Ru2Cu2Zn3Cd [Fmmm], +2% biaxial strain in the (001) plane / DFT-r2SCAN / minimum optical phonon frequency ω_min at the Γ point (imaginary modes negative) 59.90 cm-1
MnZnSn [P4/nmm] / DFT-PBEsol (remark: not the ground state) / minimum optical phonon frequency ω_min at the Γ point (imaginary modes negative) 86.30 cm-1
tetragonal cadmium diarsenide [I4₁22, tetragonal], under biaxial strain of -2% in the (001) plane / DFT-PBEsol / minimum optical phonon frequency ω_min at the Γ point (imaginary modes negative) 48.19 cm-1
tetragonal silver zinc phosphate [I4̄, tetragonal], ε_biax = +1.6% in the (001) plane, all other strains zero / PBEsol+U / minimum optical phonon frequency ω_min at the Γ point (imaginary modes negative) 62.92 cm-1 / average electronic part of the relative permittivity 3.131 / n∞ (orientational average) 1.769 / extraordinary minus ordinary refractive index -0.015
monoclinic Hf₄CO [P2/m, monoclinic] / DFT-r2SCAN / minimum optical phonon frequency ω_min at the Γ point (imaginary modes negative) 85.46 cm-1
CuZnGe [F-43m], on the lattice of AuZnGe / AM05 / minimum optical phonon frequency ω_min at the Γ point (imaginary modes negative) 92.54 cm-1
In5AlAs2Sb4 [P3m1] / PET-OMat-S (machine-learned potential) / minimum optical phonon frequency ω_min at the Γ point (imaginary modes negative) 22.33 cm-1
monoclinic LaHS₂ [P2₁/m, monoclinic], -2% uniaxial strain parallel to [100] / DFT-r2SCAN / minimum optical phonon frequency ω_min at the Γ point (imaginary modes negative) 69.98 cm-1